First-principles data

At the HSE06 level, a slab model of the (010) surface of Mg5CdS6 (thickness ≈ 11 Å, indexed as {110} in the underlying cubic cell, Se substituted for the outermost S) shows a calculated energy band gap of 1.8 eV.
At the HSE06 level, Cd3Zn3Se5Te (space group Cm, No. 8) shows a calculated energy band gap of 1.7 eV.
At the HISS level, the (010) surface of FeSbSe (space group P21/c) (6.0 Å film) shows a calculated energy band gap of 0.7 eV.
According to HSE06, the Sc5SbSe4 (010) surface (space group Immm, No. 71) (9.7 Å slab) has a calculated energy band gap of 0.0 eV.
According to PBEsol, the (110) surface of GaO (space group Imm2) (8.6 Å film) has a calculated energy band gap of 0.0 eV.
At the PBEsol level, the Pt2Cu3 (110) surface (space group P42/m, No. 84) (8.2 Å slab) shows a calculated energy band gap of 0.0 eV.
At the PBEsol level, Fe2Pd4Ni5 (space group C2/m) shows a calculated energy band gap of 0.0 eV.
According to LDA, the YMn2B2 (100) surface (space group I4/mmm, No. 139) (3.4 Å slab) has a calculated energy band gap of 0.0 eV.
At the PBEsol level, the (001) surface of Ca2Pd6Ga (space group C2/m) (5.9 Å film) shows a calculated energy band gap of 0.0 eV.
According to HSE06, TiCoGe2 (space group P4/nmm, No. 129) has a calculated energy band gap of 0.0 eV.
According to PBEsol, the (010) surface plane of ZrO2 (zirconium dioxide) (space group C2/m, No. 12) (7.4 Å slab) has a calculated energy band gap of 3.5 eV. As measured, ZrO2 (phase not stated) has a band gap of 5.8 eV (gate oxide).
At the DD-PBE0 level, Li2TeO4 (space group P4122) shows a calculated energy band gap of 5.3 eV.
According to r2SCAN, In3P2As (space group I-4m2, No. 119) has a calculated energy band gap of 0.7 eV.
At the r2SCAN level, the (010) surface of Ga2Al3As4Sb (space group Imm2) (6.1 Å film) shows a calculated energy band gap of 0.2 eV.
At the r2SCAN level, corundum-type V2O3 (space group R-3c) shows a calculated energy band gap of 0.0 eV. In the lab, V2O3 (monoclinic, C2/c) shows an optical gap of 0.66 eV (low-temperature insulating phase).
According to optB88-vdW, Mg3YScCo2 (space group C2/m, No. 12) has a calculated energy band gap of 0.0 eV.
At the HSE06 level, the (010) surface of NbVSb4 (space group Cm) (7.2 Å film) shows a calculated energy band gap of 0.0 eV.
According to PBEsol+DMFT, anti-CdI2-type dititanium oxide has a calculated energy band gap of 0.0 eV.
At the r2SCAN+D3(BJ)-ATM level, CsKPdH4 (space group I-4m2, No. 119) shows a calculated energy band gap of 2.8 eV.
At the LDA level, the Ni3Al2 (100) surface (space group Fdd2, No. 43) (4.2 Å slab) shows a calculated energy band gap of 0.0 eV.
According to HSE06, the BaPd2Ge (11-20) surface (space group P63/mmc, No. 194) (10.9 Å slab) has a calculated energy band gap of 0.0 eV.
According to r2SCAN+rVV10, the RuFeP4 (110) surface (space group P2/m, No. 10) (12.2 Å slab) has a calculated energy band gap of 0.0 eV.
According to PBEsol, HfTaNb (space group I4mm, No. 107) has a calculated energy band gap of 0.0 eV.
At the HISS level, the (100) surface of LaPtGe3 (space group P2/m) (4.2 Å film) shows a calculated energy band gap of 0.0 eV.
At the HSE06 level, CaTl2I4 (space group C2/m, No. 12) shows a calculated energy band gap of 3.1 eV.
According to HSE06, In3Ga2As4Sb (space group Cm, No. 8) has a calculated energy band gap of 0.5 eV.
According to HSE06, the HfZrCu3 (010) surface (space group Cmcm, No. 63) (12.6 Å slab) has a calculated energy band gap of 0.0 eV.
According to HSE06, the HfVO4 (001) surface (space group P21/c, No. 14) (14.6 Å slab) has a calculated energy band gap of 1.0 eV.
According to HSE06, a slab model of the (001) surface of RhPt2Bi4 (≈12-Å-thick layer with the outermost Bi substituted by As, indices in the ordered crystal's lattice basis) has a calculated energy band gap of 0.0 eV.
At the HSE06 level, the YTi2Ga2 (100) surface (space group I4/mmm, No. 139) (4.0 Å slab) shows a calculated energy band gap of 0.0 eV.
According to HSE06, the (11-20) surface plane of AgGaTe2 (silver gallium telluride) (space group R3m, No. 160) (6.7 Å slab) has a calculated energy band gap of 1.1 eV. In the lab, bulk AgGaTe2 (chalcopyrite, I-42d) shows a band gap of 1.32 eV (direct).
According to HSE06, Nb2ZrVB3 (space group Cm, No. 8) has a calculated energy band gap of 0.0 eV.